DFT results

Within DFT (r2SCAN), Zr-terminated CrB-type ZrAl(010) with a flat, clean surface (cut with its top layer 0.96 Å above the next (Al) layer, primitive surface cell) (remark: not checked against measurements) is found to have a fraction of electrons reflected into another band of 0.15.
orthorhombic PtSi was studied in LAK (remark: not checked against measurements; the lattice has imaginary phonons at 295 K in one or more functionals), where its Fermi surface area summed over both spins equals 18.1 Å⁻², its mean Fermi velocity equals 8.27 ×10⁵ m/s and its density of states at the Fermi level equals 0.220 states/(eV atom).
the gas-phase dissociative ionization e⁻ + AlF3(SMe2) → AlF3 + Me2S⁺ + 2 e⁻ was studied in PBE0-D3(BJ)//ωB97X-D3(BJ) (remark: not checked against measurements), where its thermochemical threshold energy at 0 K equals 9.77 eV.
S on a lattice site (S<sub>C</sub>) in diamond (C) (defect charge +2, conc. 1E20 cm-3, temp. 300 K, relaxation-time approx., w/o free-carrier scattering) was studied in HSE06 (partly with r2SCAN force constants) + T-matrix and Boltzmann transport (remark: the same calculation in r2SCAN missed its lab check on dopants that give free carriers; from a small supercell, whose images affect the defect strongly), where its phonon frequency (below which 50% of the heat is carried) equals 6.7 THz and its phonon mean free path (below which 50% of the heat is carried) equals 1500 nm.
Within DFT (r2SCAN), the symmetric Σ25 (710) [001] tilt grain boundary of FCC Al is found to have a radius of the largest interstitial hole, to the nearest nucleus of 2.46 Å.
Within a collision-limit estimate on ωB97M-V//PBE0-D3(BJ), the gas-phase reaction BiH2(SiH3) → BiH2 + SiH3 (remark: not checked against measurements) is found to have a log10 of an upper bound on the high-pressure rate constant in s⁻¹ (200 °C) of -6.7, a log10 of an upper bound on the high-pressure rate constant in s⁻¹ (300 °C) of -2.5 and a log10 of an upper bound on the high-pressure rate constant in s⁻¹ (400 °C) of 0.4.
Within ωB97M-V/SMD//B3LYP-D4, the HF-promoted aqueous-phase hydrolysis of the Ge-Si linkage in the Ge(SiH<sub>3</sub>)(OH)<sub>2</sub>-SiH<sub>3</sub> cluster representing SiGe (extra explicit waters: 3, etchant: 1 M, mechanism: direct (no adduct), path: alternative to the lowest found) (remark: this method missed its lab check; ωB97M-V's barriers for Ge and SiGe are far above those from measured etch rates) is found to have a Gibbs energy barrier at 25 °C (largest rise from the reactants or any minimum reached first) of 164.6 kJ/mol.
Within harmonic transition-state theory on RPBE//rev-vdW-DF2, CH<sub>3</sub>NH* → CH<sub>3</sub>* + NH* on Al-terminated θ-CuAl<sub>2</sub>(001) is found to have a log10 of the forward rate constant in s⁻¹ (200 °C) of -4.3, a log10 of the forward rate constant in s⁻¹ (300 °C) of -1.1, a log10 of the forward rate constant in s⁻¹ (400 °C) of 1.2 and a log10 of the backward rate constant in s⁻¹ (300 °C, per site at unit coverages) of -11.2.